Computed values

ωB97M-V//ωB97X-D3(BJ) gives the gas-phase ion-pair formation e⁻ + Mo(NtBu)H → MoH⁻ + NtBu⁺ (rearranged) + e⁻ (remark: not checked against measurements; unsure, as CCSD(T) disagrees; a ground state's spin is unsure) a thermodynamic energy threshold E_thr at 0 K of 9.45 eV.
PBE0-D3(BJ)//ωB97X-D3(BJ) gives the gas-phase dissociative electron attachment e⁻ + Ni(CO)2(PF3) → Ni(CO)2⁻ + PF3 (remark: not checked against measurements; the double hybrid and the other functionals disagree) a thermodynamic energy threshold E_thr at 0 K of 0.65 eV.
B2GP-PLYP-D3(BJ)//ωB97X-D3(BJ) predicts that the gas-phase dissociative ionization e⁻ + CuCp(C2H4) → CuCp⁺ + C2H4 + 2 e⁻ (remark: not checked against measurements) has a thermodynamic energy threshold E_thr at 0 K of 9.49 eV.
PBE0-D3(BJ)//ωB97X-D3(BJ) gives the gas-phase dissociative electron attachment e⁻ + PdCp(NH2) → Pd(NH2) + Cp⁻ (remark: not checked against measurements) a thermodynamic energy threshold E_thr at 0 K of 0.48 eV.
PBE0-D3(BJ)//ωB97X-D3(BJ) gives the gas-phase dissociative ionization e⁻ + Si(SiH3)Cl3 → Si(SiH3)Cl2 + Cl⁺ + 2 e⁻ (remark: not checked against measurements) a thermodynamic energy threshold E_thr at 0 K of 17.47 eV.
PBE0-D3(BJ)//ωB97X-D3(BJ) predicts that Cl atom elimination from MoO₂HCl upon gas-phase electron capture to leave the MoO₂H⁻ anion (remark: not checked against measurements) has a thermodynamic energy threshold E_thr at 0 K of 2.22 eV.
PBE0-D3(BJ)//ωB97X-D3(BJ) gives the reaction HfCl₃(OSiH₃)(g) + e⁻ → HfCl₃⁻(g) + SiH₃O(g) (remark: not checked against measurements) a thermodynamic energy threshold E_thr at 0 K of 4.73 eV.
r2SCAN-D4//ωB97X-D3(BJ) gives the gas-phase dissociative ionization e⁻ + BH3(PMe3) → BH3 + PMe3⁺ + 2 e⁻ (remark: not checked against measurements) a thermodynamic energy threshold E_thr at 0 K of 9.37 eV.